{"formula": "N on O's site with added H near the interface of amorphous Al2O3 on amorphous InGaZn4O7", "case": "0.3 Å into the amorphous Al2O3 from interface 1", "xc": "HISS", "remark": "one site in one model; shallow levels aren't counted; includes a wider rearrangement of the stack; a more oxidized form may be more stable; a charge that is stable in HSE06 wasn't tried in r2SCAN", "equilibrium charge state for EF = E_VBM of a-InGaZn4O7 [e]": 6, "stable charge state at the CBM of amorphous InGaZn4O7 [e]": 0.00}
{"formula": "interstitial O near the interface of amorphous HfO2 on amorphous InGaZn4O7", "case": "2.4 Å into the amorphous HfO2 from interface 1, bonded to 3 Hf + 1 O at charge +2, bonded to 4 Hf at charge -2", "xc": "TASK", "remark": "one site in one model; shallow levels aren't counted; includes a wider rearrangement of the stack; the defect moves or rebonds away from this site", "equilibrium charge state for EF = E_VBM of a-InGaZn4O7 [e]": 2, "stable charge state at the CBM of amorphous InGaZn4O7 [e]": -2}